compound, symmetry, theory, remark, formation energy [eV/atom]
tantalum tungsten oxide Ta3WO8, Cmmm, rSCAN, doubtful: it includes the strain energy of another functional's geometry, -2.61
intermetallic Mg2LaNi9, R-3m, DFT-PBE, -, -0.25